First-principles data

compound & system & functional & deformation energy of the surface [eV] & ΔE$_{def}$ of the adsorbate [eV] & interaction energy of the deformed adsorbate and surface [eV] & nonlocal vdW term of the adsorption energy [eV] \\
\hline
Ti(OMe)4 adsorbed on α-cristobalite SiO2(101) with 4.9 single silanols per nm² & molecular adsorption, coverage 0.61 nm⁻² & r2SCAN+rVV10 & 0.36 & 0.14 & -1.71 & -0.43 \\